First-principles data

With DFT (PBE), we obtain for trigonal Hg2Pb2S3Se (P3m1) (at 1.5 GPa) a theoretical Eg^dir of 0.392 eV.
With PBE+D3(BJ), we obtain for monoclinic PtTiS2Se2 (C2/m) an E_form of -0.76 eV atom⁻¹.
Calculations on trigonal Ga2InScO6 (P-3m1) with DFT (r2SCAN) (remark: doubtful: it includes the strain energy of another functional's geometry) yield an E_form of -2.45 eV atom⁻¹.
With DFT (PBEsol), we obtain for tetragonal barium tungstate (I4_1/amd) a total-energy difference E − E_Cmcm of -27.22 meV per atom.